Calculated properties

Crystal  Symmetry  Theory  Magnetization M [μB/atom]
monoclinic Sb2OSe2  C2/m, monoclinic  HSE06+D3  0.00
NiAs-type PtSn  P63/mmc  DFT (r2SCAN)  0.00
rhombohedral Ag3Cu3Cd3Sb4S12  R3, rhombohedral  DFT (r2SCAN)  0.00
CaMg2N2  P-3m1  DFT (r2SCAN)  0.00
monoclinic TiNb2Mo3Ga2  C2, monoclinic  DFT (r2SCAN)  0.00
tetragonal CdBe3Te4  I-42m, tetragonal  DFT (r2SCAN)  0.00
orthorhombic BaFe2O4  Cmc21, orthorhombic  r²SCAN+U  0.00
Zr4InC3  P63/mmc  DFT-PBEsol  0.00
rhombohedral La2TeI2  R-3m, rhombohedral  r²SCAN+rVV10  0.00
monoclinic CsTiO(NO3)3  P21, monoclinic  DFT (r2SCAN)  0.00
monoclinic Pt3In2Sb  C2/c, monoclinic  r²SCAN+rVV10  0.00
hexagonal ordered Ba1.5Sr1.5Ag2Te7  P63/m, hexagonal  r²SCAN+rVV10  0.00
orthorhombic Y2Au6Cd  Immm, orthorhombic  DFT (r2SCAN)  0.00
orthorhombic Ca2PbS3  Cmcm, orthorhombic  r²SCAN+rVV10  0.00
tetragonal ZrNbN  P4/nmm, tetragonal  DFT (r2SCAN)  0.00
monoclinic Fe2ZnAl3  C2, monoclinic  DFT (r2SCAN)  0.00
cubic FeThTe  F-43m, cubic  DFT (r2SCAN)  0.00
γ-Ca2SiO4  Pnma, orthorhombic  DFT (r2SCAN)  0.00
chalcopyrite CdSnAs2  I-42d, tetragonal  r²SCAN+rVV10  0.00
Au3NbTe4  P2/m  r²SCAN+rVV10  0.00
hexagonal BSeCl  P63mc, hexagonal  r²SCAN+rVV10  0.00
Sr4Ta3VO12  P4/mnc  DFT (r2SCAN)  0.10
orthorhombic RuOCl2  Immm, orthorhombic  HSE06+D3  0.00
monoclinic Li2Pt2As  C2/c, monoclinic  DFT (r2SCAN)  0.00
GeO2  I4/m  B3LYP  0.00
Ta2Cr4Si5  Ibam  DFT (r2SCAN)  0.00
monoclinic NaFe4B2N2F10  P21, monoclinic  r²SCAN+U  0.00
monoclinic Mg3P8  C2, monoclinic  DFT (r2SCAN)  0.00
TaNbN2  P63mc  DFT (r2SCAN)  0.00
VMnCo4Ge2  I41/amd  DFT (r2SCAN)  1.00
trigonal BaCa6Mg3Sn2Si6O24  P-3, trigonal  r²SCAN+rVV10  0.00
Bi2PTe3Br3  P31m  rev-vdW-DF2  0.00